Computed values

crystal & system & method & remark & Bader atomic charge q(Pt) in the electronic ground state [e] & Bader charge on core-ionised Pt, counting the hole's positive charge [e] \\
\hline
0.25 ML O(fcc)/Pt(111)-(2×2) & surface Pt atom (bonded to O and 9 Pt, and to Ru of the adsorbate; 1.1 Å below the adsorbate-free surface's top heavy atom) beside the adsorbed product of the step Ru(dmbd)(CO)3 → C9H9O3Ru* + H* (Ru(dmbd)(CO)3 dissociates at a C-H bond of one of the diene's methyls; dmbd = 2,3-dimethylbutadiene), adsorbate coverage of 0.94 per nm² & r2SCAN on r2SCAN+rVV10 geometries & the program warned about the relaxation's electronic state; the product may have lower forms & 0.14 & 0.16 \\